Computed values

At the MS2 level, LaPdGe2Si (space group I4mm, tetragonal) (+2% (100) biaxial strain) shows a theoretical bandgap energy of 0.00 eV.